DFT results

At the DFT (r2SCAN) level, an Ag-for-Rh substitution (Ag_Rh) in Ta-Nb-Mo-Rh compound TaNbMoRh (F-43m, No. 216) (1 in every 8 substituted) shows a density of states N(E) averaged over approximately EF ± 0.4 eV of 0.816 states/eV per atom.
According to vdW-DF2, the Y-Pt-Pd-Ga compound Y2Pt3PdGa4 (P-4m2, No. 115) has a density of states N(E) averaged over approximately EF ± 0.4 eV of 0.567 states/eV per atom.
According to hybrid DFT (HSE06), a Ga-for-B substitution (Ga_B) in terbium iridium boride TbIr3B2 (P6/mmm, No. 191) (1 in every 12 substituted) has a density of states N(E) averaged over approximately EF ± 0.4 eV of 0.275 states/eV per atom, a spin polarisation of the electronic states near the Fermi level of -2.54 %, a total spin moment per cell of 36.53 μB and a maximum local spin moment of 6.051 μB.
At the DFT (r2SCAN) level, a Co-for-Fe substitution (Co_Fe) in Fe-Pd compound Fe4Pd5 (I4/mmm, No. 139) (1 in every 12 substituted) shows a density of states N(E) averaged over approximately EF ± 0.4 eV of 0.661 states/eV per atom, a spin polarisation of the electronic states near the Fermi level of -57.90 %, a total spin moment per cell of 41.18 μB and a maximum local spin moment of 3.322 μB.
At the DFT (r2SCAN) level, Mn substituting for Ru in Ru2FeAl (R-3m) (1 in 16) shows a density of states N(E) averaged over approximately EF ± 0.4 eV of 0.550 states/eV per atom, a spin polarisation of the electronic states near the Fermi level of -6.33 %, a total spin moment per cell of 2.61 μB and a maximum local spin moment of 3.383 μB.
At the rev-vdW-DF2 level, a Sb-for-Se substitution (Sb_Se) (site 5 of 5) in Hf3TiSe5Te3 (P3m1, No. 156) (Sb doping level: 20%) shows a density of states N(E) averaged over approximately EF ± 0.4 eV of 0.365 states/eV per atom.
At the DFT (r2SCAN) level, a Bi-for-Sn substitution (Bi_Sn) in U-Ru-Sn compound U2Ru2Sn (P4/mbm, No. 127) (1 in every 6 substituted) shows a density of states N(E) averaged over approximately EF ± 0.4 eV of 1.947 states/eV per atom.
At the HISS level, a Hf-for-La substitution (Hf_La) in lanthanum rhodium platinum boride LaRh2PtB (P2/m, No. 10) (1 in every 6 substituted) shows a density of states N(E) averaged over approximately EF ± 0.4 eV of 0.215 states/eV per atom.
According to AM05, a Nb-for-Sc substitution (Nb_Sc) (13-fold site) in Sc-Co-Au compound Sc3CoAu2 (P4/mmm, No. 123) (1 in every 12 substituted) has a density of states N(E) averaged over approximately EF ± 0.4 eV of 0.901 states/eV per atom and a maximum local spin moment of 0.002 μB.
At the TASK level, an Au-for-Ag substitution (Au_Ag) (site 5 of 5) in Co-Ag-Cu compound Co4Ag5Cu3 (P3m1, No. 156) (Au doping level: 5%) shows a density of states N(E) averaged over approximately EF ± 0.4 eV of 0.575 states/eV per atom, a spin polarisation of the electronic states near the Fermi level of -55.20 %, a total spin moment per cell of 31.27 μB and a maximum local spin moment of 2.065 μB.
At the DFT-PBEsol level, a (110) slab of tungsten chromium boride WCrB2 (I41md, No. 109) (5.3 Å thick film) shows a density of states N(E) averaged over approximately EF ± 0.4 eV of 0.621 states/eV per atom.
At the r2SCAN+rVV10 level, PtSiGe (P4/mmm, No. 123) shows a density of states N(E) averaged over approximately EF ± 0.4 eV of 0.324 states/eV per atom.
At the HSE03 level, the yttrium nickel silicide YNi3Si3 (I4/mmm, No. 139) shows a density of states N(E) averaged over approximately EF ± 0.4 eV of 0.293 states/eV per atom.
According to SOGGA, a Pt-for-Ag substitution (Pt_Ag) in Sr-Ag-Cu compound Sr6AgCu (P-31c, No. 163) (1 in every 4 substituted) has a density of states N(E) averaged over approximately EF ± 0.4 eV of 0.891 states/eV per atom.
According to DFT-PBEsol, Zn substituting for Mg in Mg2MoPd9 (P4/mmm) (1 in 8) has a density of states N(E) averaged over approximately EF ± 0.4 eV of 0.781 states/eV per atom.
At the DFT (LDA) level, a B-for-S substitution (B_S) in NiAs-type titanium monosulfide (1 in every 18 substituted) shows a density of states N(E) averaged over approximately EF ± 0.4 eV of 0.683 states/eV per atom.
According to hybrid DFT (HSE06), a Na-for-Ca substitution (Na_Ca) in Ca-Pd-Al compound Ca2PdAl3 (P63/mmc, No. 194) (1 in every 12 substituted) has a density of states N(E) averaged over approximately EF ± 0.4 eV of 0.334 states/eV per atom.
At the DFT-PBEsol level, a Fe-for-Pd substitution (Fe_Pd) in Pt-Pd compound Pt5Pd (P4/mmm, No. 123) (1 in every 4 substituted) (remark: doubtful) shows a density of states N(E) averaged over approximately EF ± 0.4 eV of 1.439 states/eV per atom and a total spin moment per cell of 4.597 μB.
At the N12 level, N substituting for O (next to 2 Al and 1 Pt) in PtAlO4 (I41md) (1 in 16) shows a density of states N(E) averaged over approximately EF ± 0.4 eV of 0.438 states/eV per atom.
According to HISS, a neutral Ag vacancy (site 1 of 5) in Ag12CuIn3 (P4/mmm) (32-atom cell) has a density of states N(E) averaged over approximately EF ± 0.4 eV of 0.265 states/eV per atom.
According to hybrid DFT (HSE06), a Ge-for-O substitution (Ge_O) (3-fold site) in calcium copper oxide CaCu2O3 (Pmmn, No. 59) (1 in every 24 substituted) (remark: doubtful: the cell isn't fully relaxed) has a density of states N(E) averaged over approximately EF ± 0.4 eV of 0.047 states/eV per atom.
According to DFT (r2SCAN), a neutral vacancy on the Co sublattice (V_Co) (14-fold site) in Fe-Co-Ga compound FeCo4Ga3 (P4/mmm, No. 123) (32-atom supercell) (remark: doubtful) has a density of states N(E) averaged over approximately EF ± 0.4 eV of 0.352 states/eV per atom, a spin polarisation of the electronic states near the Fermi level of 12.52 %, a total spin moment per cell of 20.85 μB and a maximum local spin moment of 3.085 μB.
According to DFT (r2SCAN), neutral Pt on the Pd site (Pt_Pd) in Mg-Pt-Pd compound MgPt6Pd (Fm-3m, No. 225) (32-atom supercell) has a density of states N(E) averaged over approximately EF ± 0.4 eV of 0.936 states/eV per atom.
At the HISS level, a Cl-for-O substitution (Cl_O) in Sc2AsO (R-3m, No. 166) (Cl doping level: 25%) shows a density of states N(E) averaged over approximately EF ± 0.4 eV of 0.296 states/eV per atom.